Computed values

HfTiNb₂N₄ (P2/m, monoclinic) (-2% uniaxial strain along [010]) was studied in DFT (PBEsol), where its maximum first-shell Nb–neighbour separation r_max equals 2.236 Å and its average Poisson strain equals 0.614 %.
Ta2Nb2V2C5N (Pm) (+2% biaxial strain in the (001) plane) was studied in DFT (PBEsol), where its maximum first-shell Nb–neighbour separation r_max equals 2.186 Å and its out-of-plane strain ε_⊥ for the (001) orientation equals -2.539 %.
AlNbO₄ (Pbcn, orthorhombic) (-1.2% biaxial strain in the (001) plane) was studied in r2SCAN meta-GGA, where its maximum first-shell Nb–neighbour separation r_max equals 2.080 Å and its out-of-plane strain ε_⊥ for the (001) orientation equals 1.037 %.
VNbO₄ (Cmmm, orthorhombic) (+1% biaxial strain in the (001) plane) was studied in DFT (PBEsol), where its maximum first-shell Nb–neighbour separation r_max equals 2.003 Å and its out-of-plane strain ε_⊥ for the (001) orientation equals -0.839 %.
TaNbO₅ (Pmn2₁, orthorhombic) was studied in DFT (PBEsol), where its maximum first-shell Nb–neighbour separation r_max equals 2.218 Å.
Within DFT (PBEsol), Ta3NbO10 (Amm2) (at 3 GPa) is found to have a maximum first-shell Nb–neighbour separation r_max of 1.979 Å and a relative change in volume ΔV/V_0 of -3.716 %.
Within DFT (PBEsol), TiNbSi₄ (F222, orthorhombic) (-0.75% uniaxial strain along [001]) is found to have a maximum first-shell Nb–neighbour separation r_max of 2.792 Å and an average Poisson strain of 0.131 %.
Within DFT (PBEsol), Ti₂TaNbB₈ (Pmmm, orthorhombic) (+3% biaxial strain in the (100) plane) is found to have a maximum first-shell Nb–neighbour separation r_max of 2.497 Å and an out-of-plane strain ε_⊥ for the (100) orientation of -1.095 %.
HfNbN₂ (Imma, orthorhombic) (at 2.5 GPa) was studied in DFT (PBEsol), where its maximum first-shell Nb–neighbour separation r_max equals 2.232 Å and its relative change in volume ΔV/V_0 equals -0.783 %.
Within DFT (PBE), Y₂TaNbO₈ (P2, monoclinic) (-1.5% uniaxial strain along [010]) is found to have a maximum first-shell Nb–neighbour separation r_max of 1.989 Å and an average Poisson strain of 0.346 %.
Within PBE+D3(BJ), NbW3S3Se5 (Pm) (+1.2% biaxial strain in the (001) plane) is found to have a maximum first-shell Nb–neighbour separation r_max of 2.593 Å and an out-of-plane strain ε_⊥ for the (001) orientation of -0.399 %.
TaNbN (Cm, monoclinic) (+3% biaxial strain in the (001) plane) was studied in DFT (PBEsol), where its maximum first-shell Nb–neighbour separation r_max equals 2.181 Å and its out-of-plane strain ε_⊥ for the (001) orientation equals -2.431 %.
Within DFT (PBE), KCu₂NbSe₄ (Ama2, orthorhombic) is found to have a maximum first-shell Nb–neighbour separation r_max of 2.473 Å.
Nb₂CSi (Pmmn, orthorhombic) (at 6 GPa) was studied in DFT (PBE), where its maximum first-shell Nb–neighbour separation r_max equals 2.366 Å and its relative change in volume ΔV/V_0 equals -2.998 %.
Within r2SCAN meta-GGA, Nb₂O₅ (Pbam, orthorhombic) (+1% uniaxial strain along [010]) is found to have a maximum first-shell Nb–neighbour separation r_max of 2.098 Å and an average Poisson strain of -0.780 %.
Within DFT (PBE), TaNbO₄ (Cmmm, orthorhombic) (at 8 GPa) is found to have a maximum first-shell Nb–neighbour separation r_max of 2.070 Å and a relative change in volume ΔV/V_0 of -3.033 %.